{"compound": "bare monoclinic HfO2(001)", "system": "surface Hf atom (bonded to 6 O, and to O of the adsorbate; 1.1 Å below the adsorbate-free surface's top heavy atom) beside intact adsorbed EtOH, coverage 0.95 per nm²", "method": "r2SCAN ΔSCF on r2SCAN+rVV10 geometries", "remark": "its lab check passed, but had no case like this; the surface is metastable, as it has a lower form; its calibration, in a metal, may not carry over; at best metastable, as a reacted form is lower; less sure for a transition metal in a compound", "EB(Hf 4f7/2) (adsorbate-free surface E_vac = 0, calibrated to one experimental line) [eV]": 22.23}